Q: What does vdW-DF-C09 give for AlRu₂Ta (P4/mmm) (under +5.4% shear between [100] and [001])?
A: The density of states within about 0.2 eV of the Fermi level is 0.242 states/eV per atom, the mean Fermi velocity is 4.471 10⁵ m/s, the energy relative to the unstrained cell is 15.56 meV/atom and the shear stress is 6.314 GPa.

Task: estimate the r²SCAN+rVV10 result for IrAs (P6₃/mmc) (same cell size and shape as CoAs).
Answer: density of states within about 0.2 eV of the Fermi level 0.383 states/eV per atom and mean Fermi velocity 8.919 10⁵ m/s

Q: What does DFT-LDA give for VCrS₄ (P6̄m2) (+0.75% (0001) biaxial strain)?
A: The density of states within about 0.2 eV of the Fermi level is 0.489 states/eV per atom and the largest spin moment on one atom is 0.000 μB.

Task: estimate the rev-vdW-DF2 result for BiGaPt₂ (Pmmn) (-1% (001) biaxial strain).
Answer: density of states within about 0.2 eV of the Fermi level 0.420 states/eV per atom, energy relative to the unstrained cell 1.838 meV/atom and mean in-plane stress, positive in tension -1.241 GPa

Task: estimate the WC result for Al₂NiRh (P4/mmm) (+2.4% axial strain in the [001] direction).
Answer: density of states within about 0.2 eV of the Fermi level 0.420 states/eV per atom and mean Fermi velocity 4.756 10⁵ m/s

Task: estimate the rVV10 result for GeSc₂S₂Te₂ (R3m) (under 1.5 GPa).
Answer: density of states within about 0.2 eV of the Fermi level 0.925 states/eV per atom

Q: What does GGA-PBEsol give for CuNiCo (Imm2) (-1.5% (100) biaxial strain)?
A: The density of states within about 0.2 eV of the Fermi level is 1.192 states/eV per atom, the mean Fermi velocity is 2.318 10⁵ m/s, the spin polarisation near the Fermi level is -73.20 %, the largest spin moment on one atom is 1.609 μB, the energy relative to the unstrained cell is 6.141 meV/atom and the mean in-plane stress, positive in tension is -6.000 GPa.

Q: What does DFT-LDA give for In2NAs (P-4m2)?
A: The density of states within about 0.2 eV of the Fermi level is 0.156 states/eV per atom and the mean Fermi velocity is 2.964 10⁵ m/s.

Task: estimate the GGA-PBE result for SnPbBa₂O₆ (P4/mmm) (remark: doubtful).
Answer: density of states within about 0.2 eV of the Fermi level 0.059 states/eV per atom

Task: estimate the GGA-PBEsol result for SnSi₂Ge₃ (P3m1).
Answer: density of states within about 0.2 eV of the Fermi level 0.056 states/eV per atom

Task: estimate the WC result for NbP (Fm-3m).
Answer: density of states within about 0.2 eV of the Fermi level 0.736 states/eV per atom, mean Fermi velocity 6.694 10⁵ m/s and energy relative to the I41md structure 404.7 meV/atom

Task: estimate the DFT-LDA result for CuGe₃Te₄ (Cmmm) (+1.6% axial strain in the [001] direction).
Answer: density of states within about 0.2 eV of the Fermi level 0.449 states/eV per atom, energy relative to the unstrained cell 1.508 meV/atom and uniaxial stress, positive in tension 1.267 GPa

Task: estimate the GGA-PBE result for GaMnCu₂Se₄ (I4̄) (-0.8% (001) biaxial strain).
Answer: density of states within about 0.2 eV of the Fermi level 0.338 states/eV per atom, spin polarisation near the Fermi level 99.44 %, largest spin moment on one atom 3.921 μB, energy relative to the unstrained cell 0.512 meV/atom and mean in-plane stress, positive in tension -0.469 GPa

Task: estimate the revTPSS result for TiMoSi2 (P21/m).
Answer: density of states within about 0.2 eV of the Fermi level 0.525 states/eV per atom

Task: estimate the GGA-PBEsol result for CoRuMoNb (Pmmm) (+0.5% (100) biaxial strain).
Answer: density of states within about 0.2 eV of the Fermi level 1.071 states/eV per atom, mean Fermi velocity 4.438 10⁵ m/s, energy relative to the unstrained cell 0.466 meV/atom and mean in-plane stress, positive in tension 1.317 GPa

Q: What does revTPSS give for Mn₂NCl (P3m1) (treated as non-magnetic)?
A: The density of states within about 0.2 eV of the Fermi level is 0.839 states/eV per atom and the mean Fermi velocity is 1.044 10⁵ m/s.